DFT results

| compound | symmetry | system | functional | result | experiment |
|---|---|---|---|---|---|
| Pd₂Ni₂TiZr | #65 | 1:1 superlattice | r2SCAN | density 8.701 g/cm³; mean distance to the nearest neighbour 2.656 Å; lattice constant a 4.655 Å; lattice constant b 8.438 Å; lattice constant c 4.560 Å; mean distance from Ni to its 10 nearest neighbours 2.725 Å | - |
| RuTe2 | Pa-3 | - | r2SCAN | density 8.861 g/cm³; mean distance to the nearest neighbour 2.667 Å; lattice constant a 6.440 Å; mean distance from Ru to its 6 nearest neighbours 2.667 Å | density = 9.066 g/cm³ (pyrite), a = 6.36 Å (C2 (pyrite type)) |
| MgCaSrH₆ | #164 | 2:2 superlattice | HSE06 | density 2.601 g/cm³; mean distance to the nearest neighbour 2.042 Å; lattice constant a 5.376 Å; lattice constant c 8.063 Å; mean distance from Sr to its 12 nearest neighbours 2.616 Å; mean distance from Ca to its 12 nearest neighbours 2.548 Å | - |
| YLaAs₂Te₂ | #26 | 1:1 superlattice | r2SCAN | density 6.383 g/cm³; mean distance to the nearest neighbour 2.941 Å; lattice constant a 4.124 Å; lattice constant b 4.256 Å; lattice constant c 18.76 Å; mean distance from Y to its 9 nearest neighbours 3.176 Å | - |
| VPdIr2Pt2 | C2/m | 1 + 1 superlattice | r2SCAN | density 17.89 g/cm³; mean distance to the nearest neighbour 2.715 Å; lattice constant a 4.717 Å; lattice constant b 8.229 Å; lattice constant c 4.721 Å; β of the conventional cell 109.3 ° | - |
| Ir₅Pd₅Ta₂ | #10 | 1:1 superlattice | r2SCAN | density 17.27 g/cm³; mean distance to the nearest neighbour 2.726 Å; lattice constant a 5.516 Å; lattice constant b 3.893 Å; lattice constant c 8.743 Å; β of the conventional cell 108.2 ° | - |
| Ag₄Y₂AlLa | #129 | 2:2 superlattice | r2SCAN | density 7.064 g/cm³; mean distance to the nearest neighbour 2.998 Å; lattice constant a 4.960 Å; lattice constant c 14.81 Å; mean distance from La to its 8 nearest neighbours 3.238 Å; mean distance from Al to its 8 nearest neighbours 2.968 Å | - |
| FeAlAg₂Cl₆I₂ | #1 | 1:1 superlattice | r2SCAN | density 3.345 g/cm³; mean distance to the nearest neighbour 2.307 Å; lattice constant a 5.839 Å; lattice constant b 6.021 Å; lattice constant c 10.88 Å; mean distance from Fe to its 3 nearest neighbours 2.206 Å | - |
| RbO | #64 | - | r2SCAN | density 3.808 g/cm³; mean distance to the nearest neighbour 2.167 Å; lattice constant a 7.087 Å; lattice constant b 7.307 Å; lattice constant c 6.835 Å; mean distance from Rb to its 6 nearest neighbours 2.843 Å | RbO (orthorhombic, Immm): density = 3.65 g/cm³ |
| MgZnSbN3 | Cm | 2 + 2 superlattice | HSE06 | density 5.304 g/cm³; mean distance to the nearest neighbour 1.996 Å; lattice constant a 5.828 Å; lattice constant b 10.14 Å; lattice constant c 10.75 Å; β of the conventional cell 90.09 ° | - |
| LaAlTeSe | Pm | 3 + 3 superlattice | r2SCAN | density 5.614 g/cm³; mean distance to the nearest neighbour 2.736 Å; lattice constant a 4.419 Å; lattice constant b 12.93 Å; lattice constant c 6.162 Å; β of the conventional cell 110.1 ° | - |
| Au₂TiSc | #10 | 2:2 superlattice | PBEsol | density 11.47 g/cm³; mean distance to the nearest neighbour 2.774 Å; lattice constant a 4.653 Å; lattice constant b 3.169 Å; lattice constant c 9.570 Å; β of the conventional cell 92.66 ° | - |
| Li2LaYCu4P4 | P-3m1 | 2 + 2 superlattice | r2SCAN | density 5.515 g/cm³; mean distance to the nearest neighbour 2.485 Å; lattice constant a 4.003 Å; lattice constant c 26.90 Å; mean distance from Y to its 14 nearest neighbours 3.068 Å; mean distance from La to its 14 nearest neighbours 3.196 Å | - |
| BiPd₂Rh₂La₂SbAs₂ | #99 | 1:1 superlattice | r2SCAN | density 9.232 g/cm³; mean distance to the nearest neighbour 2.708 Å; lattice constant a 4.551 Å; lattice constant c 10.22 Å; mean distance from Sb to its 5 nearest neighbours 2.660 Å; mean distance from Bi to its 5 nearest neighbours 2.756 Å | - |